First-principles data

Cs2Rb2OBr2 (I4/mmm) | r²SCAN+rVV10 | crystal density: 3.86 g/cm3 | cohesive energy (E_coh): 2.96 eV/atom
Zr4CdSi2 (Cmmm) | r2SCAN | crystal density: 6.59 g/cm3 | cohesive energy (E_coh): 5.14 eV/atom | density of states at the Fermi level: 0.51 per eV per atom
GdAu (Cmcm) | r2SCAN | crystal density: 12.23 g/cm3 | formation energy ΔEcp relative to the most competing phases: 34 meV/atom | cohesive energy (E_coh): 4.57 eV/atom | density of states at the Fermi level: 0.66 per eV per atom
AgInI2 (I4/mcm) | r²SCAN+rVV10 | crystal density: 6.09 g/cm3 | formation energy ΔEcp relative to the most competing phases: 52 meV/atom | cohesive energy (E_coh): 2.57 eV/atom
Pt3Te2Se4 (C2/m) | optB86b-vdW | crystal density: 9.61 g/cm3 | formation energy ΔEcp relative to the most competing phases: 18 meV/atom | density of states at the Fermi level: 0.36 per eV per atom
NaMnF4 (P21/c) | r²SCAN+U+rVV10 | crystal density: 3.38 g/cm3 | formation energy ΔEcp relative to the most competing phases: -25 meV/atom
PBrF2 (Pnma) | r²SCAN+D4 | crystal density: 2.70 g/cm3 | formation energy ΔEcp relative to the most competing phases: 68 meV/atom
LiCuO2 (Fd-3m) | r2SCAN | crystal density: 4.98 g/cm3 | formation energy ΔEcp relative to the most competing phases: -45 meV/atom | cohesive energy (E_coh): 4.05 eV/atom
Fr2CsAgAt4 (I-42m) | r²SCAN+rVV10 | crystal density: 6.46 g/cm3 | formation energy ΔEcp relative to the most competing phases: 51 meV/atom
NaCoIO6 (P312) | r²SCAN+U | crystal density: 4.60 g/cm3 | formation energy ΔEcp relative to the most competing phases: 24 meV/atom
GdAu2Si2 (I4/mmm) | r2SCAN | crystal density: 10.88 g/cm3 | formation energy ΔEcp relative to the most competing phases: -26 meV/atom | cohesive energy (E_coh): 4.64 eV/atom | density of states at the Fermi level: 0.23 per eV per atom
ReF4 (I4/m) | r2SCAN | crystal density: 6.43 g/cm3 | cohesive energy (E_coh): 4.39 eV/atom; vs expt.: ReF4 (phase not stated): density 7.49 g/cm³
ZnNi(CN)2 (C2/c) | r2SCAN | crystal density: 3.20 g/cm3 | cohesive energy (E_coh): 4.98 eV/atom
Rb2NaScCl6 (Fm-3m) | r²SCAN+rVV10 | crystal density: 2.77 g/cm3 | formation energy ΔEcp relative to the most competing phases: -11 meV/atom | cohesive energy (E_coh): 3.91 eV/atom
CuFe2O4 (Cm) | r2SCAN | crystal density: 5.40 g/cm3 | cohesive energy (E_coh): 4.87 eV/atom | density of states at the Fermi level: 0.074 per eV per atom; vs expt.: CuFe2O4 (phase not stated): density 5.4 g/cm³
Na2PtHgBi2 (I-42d) | r2SCAN | crystal density: 8.99 g/cm3 | formation energy ΔEcp relative to the most competing phases: 45 meV/atom | cohesive energy (E_coh): 2.45 eV/atom | density of states at the Fermi level: 0.39 per eV per atom